First-principles data

Formula  Symmetry  System  Method  Remark  Mo 3d core-level binding energy shift relative to substitutional Mo on the W site in charge state 0 [eV]
2H-WSe2  P63/mmc, No. 194  H(i)–Mo(W) center, 2H polytype, at the measured lattice, charge +1, atom: Mo with 6 Se at 2.52 to 2.53 Å, part of the defect  PBEsol ΔSCF on r2SCAN geometries  such values missed their lab check, which had only other elements  0.33